Compound & Symmetry & Method & Result \\
\hline
InGa5BN7 & R3m & r²SCAN & hole effective mass m_h* harmonically averaged over directions 0.611 mₑ \\
Hf2NbAs & P4/mmm & GGA-PBEsol & B_0 145 GPa \\